First-principles data

Within DFT (r2SCAN), the IrRhPd (10-10) surface (P-3m1) (7.0 Å film) is found to have a workfunction of 5.1 eV.

The (10-10) surface of PtAgBi2 (P-3m1) (7.7 Å film) was studied in DFT-PBEsol (remark: doubtful), where its workfunction equals 4.3 eV.

Within DFT (r2SCAN), the FeIrCo4 (110) surface (Pmmm) (6.2 Å film) (remark: not the ground state) is found to have a workfunction of 5.1 eV.

The (10-10) surface of Pd2Ga2Al (P-3m1) (11.0 Å film) was studied in optPBE-vdW, where its workfunction equals 4.8 eV.